amorphous SiO2 with 4.1 OH per nm², gain peak (mostly the bend of OH bonded to Si) in the infrared difference spectrum (after less before, reacting groups only, field normal to the surface, 20 cm-1 line width) of the step O-H* + SiMe3(NEt2) → O-SiMe2(NEt2)* + CH4, 1.5 nm² cell by r2SCAN+rVV10 (remark: not checked against measurements; one small patch, and a learned potential made the glass; the product may have lower forms) => infrared intensity gained (per cell, as that of one line of the same height) 33 km/mol